* InGaZnO$_{4}$ with an amorphous structure, In atom (bonded to 6 O; 3.33 Å from the defect) at interstitial H (charge -1; as a hydroxyl; nearest metals Zn at 2.4 Å, Ga at 2.4 Å, Zn at 2.7 Å, In at 3.1 Å and In at 3.3 Å): HSE06 on r2SCAN geometries (remark: such values missed their lab check, which had only other elements; a learned potential made the glass; metals trap two of the electrons, and in HSE06 such forms are almost never as stable as charge +1; includes a lasting rearrangement of the glass) ¹¹⁵In NMR quadrupolar coupling parameter C_Q 93 MHz